Simulation summary

AlN(10-10) with 1 ML of OH on Al and 1 ML of H on N (1 ML = one per top-layer atom of that element), Cl atom (bonded to Mo; one of 2 alike) of intact adsorbed MoO2Cl2, surface coverage 1.08 nm⁻² / r2SCAN+rVV10 (remark: the surface is metastable, as it has a lower form) / bond distance R(Cl–Mo): 2.36 Å / height z (z = 0 at the top heavy atom of the adsorbate-free surface): 1.3 Å